| formula | space group | theory | remark | Pugh's ductility index (B/G) | longitudinal wave velocity [km s⁻¹] | shear sound velocity [km s⁻¹] | average speed of sound [km s⁻¹] | T_Debye [K] | κ_ph,min [W m-1 K-1] |
|---|---|---|---|---|---|---|---|---|---|
| α-Rb2Al2O(BO3)2 | - | DFT-r2SCAN | - | 2.29 | 4.46 | 2.34 | 2.62 | 317 | 0.84 |
| Mg2Ni2Zn | Immm, no. 71 | DFT-r2SCAN | metallic, and in good metals electrons carry most of the heat | 2.43 | 5.31 | 2.74 | 3.06 | 371 | 0.99 |
| VCoRuAl | F-43m | DFT-r2SCAN | metallic, and in good metals electrons carry most of the heat | 2.13 | 6.74 | 3.62 | 4.04 | 518 | 1.4 |
| Hf2BSb | P6_3/mmc, no. 194 | DFT-r2SCAN | metallic, and in good metals electrons carry most of the heat | 1.87 | 4.52 | 2.53 | 2.82 | 317 | 0.76 |